Q: What does HSE06 hybrid DFT give for orthorhombic V$_5$In in Cmmm?
A: The calculated band gap is 0.00 eV.

Task: estimate the PBEsol+SOC result for hexagonal Ru$_2$Cu in P-6m2 (at the lattice parameters of Ru$_2$Rh).
Answer: calculated band gap 0.00 eV

Task: estimate the HSE06 hybrid DFT result for CuS in P63mc (-1.2% biaxial strain in the (0001) plane).
Answer: calculated band gap 0.00 eV

Task: estimate the HSE06 hybrid DFT result for Hf3ZrIn2 in P-3m1.
Answer: calculated band gap 0.00 eV